Compound  Space group  Case  Functional  Remark  Result
monoclinic HfO2  P21/c  Al on Hf's site, net spin 2 μB at charge +1 and 1 μB at charge 0  HISS  the same atoms are lower as another defect; such values missed their lab check  lattice relaxation energy in charge state +1, starting from the relaxed structure of charge state 0 1.27 eV; Huang–Rhys factor S for relaxation in charge state +1 from the geometry of charge state 0 38; accepting-mode phonon energy ħΩ for charge state +1, along the +1/0 configuration coordinate 29 meV; lattice relaxation energy in charge state 0, starting from the relaxed structure of charge state +1 1.40 eV; Huang–Rhys factor S for relaxation in charge state 0 from the geometry of charge state +1 39; accepting-mode phonon energy ħΩ for charge state 0, along the +1/0 configuration coordinate 32 meV
O-atom loss on electron ionization of gaseous Ni(O)H (products: NiH⁺ + O + 2 e⁻)  -  -  r²SCAN-D4//ωB97X-D3(BJ)  not checked against measurements; a ground state's spin is unsure  0 K thermochemical threshold energy 12.07 eV
the gas-phase reaction AlCl2(StBu) → AlCl2(SH) + Me2C=CH2  -  -  ωB97M(2)//PBE0-D3(BJ)  not checked against measurements  heat of reaction at 298 K (ΔH, negative if exothermic) 73.2 kJ/mol
the aqueous cleavage of the Si-N bond of Si(NH2)2F-NHSiH3 (a cluster model of silicon nitride) by F⁻  -  no further explicit waters, etchant at 1 mol/L, associative path  DLPNO-CCSD(T)/CBS//B3LYP-D4 plus ωB97M-V/SMD solvation  this method missed its lab check; with so few waters the separated reactants lie too high, so the etchant seems too reactive; ωB97M-V's Si-N barriers are far below those from measured etch rates  Gibbs free energy barrier at 25 °C (largest rise from the reactants or any preceding minimum) 124.6 kJ/mol; log10 of the pseudo-first-order Eyring rate constant per bond in s⁻¹ at 25 °C and 1 mol/L etchant -9.0